crystal & space group & system & functional & remark & work function Φ [eV] \\
\hline
Ni2Al3 & P-3m1 & (10-12) surface, outer planes as cut: AlNi/Al/AlNi/AlNi at depths of 0.0/0.7/1.5/2.0 Å, axes: 4.0 × 4.0 × 4.9 Å & optB88-vdW//rev-vdW-DF2 & not checked against measurements & 3.87 \\
RhSi (rhodium silicide) & No. 62 & (201) facet, outer planes as cut: Si/Rh/RhSi/RhSi at depths of 0.0/0.3/0.6/1.6 Å, axes: 5.6 × 3.1 × 6.4 Å & r2SCAN+rVV10//rev-vdW-DF2 & not checked against measurements & 4.75 \\